Simulation summary

We ran r2SCAN on the (11-20) surface of CdHg3Te4 (space group R3m) (6.9 Å film) and found that its average nearest-neighbor distance ⟨d$_{NN}$⟩ is 2.792 Å, its extent of the slab's atomic coordinates along the surface normal is 5.046 Å and its minimum interatomic distance is 2.778 Å.
We ran HSE06 on a (110) slab of TiGeO$_{4}$ (space group C2/m, No. 12) (10.5 Å film) and found that its average nearest-neighbor distance ⟨d$_{NN}$⟩ is 1.842 Å, its extent of the slab's atomic coordinates along the surface normal is 9.331 Å and its minimum interatomic distance is 1.768 Å.
We ran r2SCAN on a (101) slab of Sc$_{6}$C$_{2}$Bi$_{3}$ (space group I4/mmm, No. 139) (8.7 Å film) and found that its average nearest-neighbor distance ⟨d$_{NN}$⟩ is 2.397 Å, its extent of the slab's atomic coordinates along the surface normal is 7.821 Å and its minimum interatomic distance is 2.061 Å.
When a (010)-oriented film of GaAl$_{2}$N$_{3}$ (about 14 Å thick ({110} on the underlying cubic axes), with B for the outermost Al) is calculated with PBEsol, the average nearest-neighbor distance ⟨d$_{NN}$⟩ is 1.811 Å, the geometric thickness (center to center of the outermost atoms) is 12.11 Å and the distance from a substituted site to the nearest host atom in the film is 1.511 Å.
When a (100) slab of GdVO$_{3}$ (space group Pnma, No. 62) (11.2 Å film) is calculated with PBEsol (remark: not the ground state), the average nearest-neighbor distance ⟨d$_{NN}$⟩ is 2.009 Å, the extent of the slab's atomic coordinates along the surface normal is 10.16 Å and the minimum interatomic distance is 1.876 Å.
We ran HSE06 on a (11$\bar{2}$0) slab of CdZn$_{3}$Se$_{2}$Te$_{2}$ (space group R3m, No. 160) (10.5 Å film) and found that its average nearest-neighbor distance ⟨d$_{NN}$⟩ is 2.525 Å, its extent of the slab's atomic coordinates along the surface normal is 9.128 Å and its minimum interatomic distance is 2.388 Å.
We ran PBEsol on the (10-11) surface of Zr6Mn7 (space group R-3m) (8.4 Å film) (remark: doubtful) and found that its average nearest-neighbor distance ⟨d$_{NN}$⟩ is 2.505 Å and its extent of the slab's atomic coordinates along the surface normal is 7.853 Å.
We ran r2SCAN on the (100) surface of Ag5Sn (space group Cmmm) (4.2 Å film) and found that its average nearest-neighbor distance ⟨d$_{NN}$⟩ is 2.843 Å, its extent of the slab's atomic coordinates along the surface normal is 2.622 Å and its minimum interatomic distance is 2.799 Å.